Computed values

indium nickel selenide In7NiSe8 in P3m1, short dopant–dopant distance; MACE-MPA-0 (machine-learned potential) (remark: doubtful: it includes the strain energy of another functional's geometry); energy of the pair relative to the two isolated defects 0.145 eV
Pb6SnPTe6 in P1, distant dopant pair; r2SCAN+rVV10 (remark: doubtful: it includes the strain energy of another functional's geometry); energy of the pair relative to the two isolated defects 0.148 eV
scandium tungsten silicide Sc7WSi16 in P-1, short dopant–dopant distance; r2SCAN+SOC (remark: doubtful: it includes the strain energy of another functional's geometry); energy of the pair relative to the two isolated defects -0.065 eV
ruthenium nickel indium silicide RuNi3InSi7 in Amm2, intermediate pair configuration; DFT-HSE06 (remark: doubtful: it includes the strain energy of another functional's geometry); energy of the pair relative to the two isolated defects -0.053 eV
ZrRu17 in P-6m2, far pair; PET-OMAD-S (machine-learned potential); energy of the pair relative to the two isolated defects 0.099 eV
Zr-Mg-Ti-Ru compound Zr2MgTi5Ru4 in Imma, distant dopant pair; r2SCAN+SOC (remark: doubtful: it includes the strain energy of another functional's geometry); energy of the pair relative to the two isolated defects 0.110 eV
Pd7SiAl8 in Fd-3m, far pair; DFT-r2SCAN (remark: doubtful); energy of the pair relative to the two isolated defects 0.498 eV
SnPd7Te8 in Cm, far pair; rev-vdW-DF2 (remark: doubtful: it includes the strain energy of another functional's geometry); energy of the pair relative to the two isolated defects 0.123 eV
Cd9Hg6Te2Se13 in Cm, short dopant–dopant distance; Stillinger-Weber (force field); energy of the pair relative to the two isolated defects -0.100 eV
Ba4BO7 in P1, distant dopant pair; optB86b-vdW (remark: doubtful: it includes the strain energy of another functional's geometry); energy of the pair relative to the two isolated defects -0.669 eV
In5Al2SiSb6 in P1, intermediate pair configuration; PET-OMat-S (machine-learned potential) (remark: doubtful: the cells may differ in a second way, such as a distortion that only some of them made, so their differences needn't come from the stated change); energy of the pair relative to the two isolated defects 0.207 eV
Ba2Pd4SbS7 in P1, intermediate pair configuration; HISS (remark: doubtful: it includes the strain energy of another functional's geometry); energy of the pair relative to the two isolated defects -0.626 eV